First-principles data

At the r²SCAN+rVV10 level, an O atom (in C8H19MoN2O; bonded to H and Mo; accepting an H bond from O) of the adsorbed product of the step O-Mo(NtBu)2(NMe2)* + H2O → O-Mo(NtBu)2(OH)* + HNMe2 (earlier: Mo(NtBu)2(NMe2)2 binds at O-H and loses NMe2 as HNMe2) on α-cristobalite SiO2(101) with 4.9 single silanols per nm² (coverage 0.61 per nm²) (remark: the product may have lower forms) shows a d(O–H) of 0.96 Å, a d(O–Mo) of 1.95 Å, a hydrogen-bond distance to the H of the donor O–H group of 1.76 Å and a vertical position with respect to the top non-H surface atom prior to adsorption of 1.4 Å.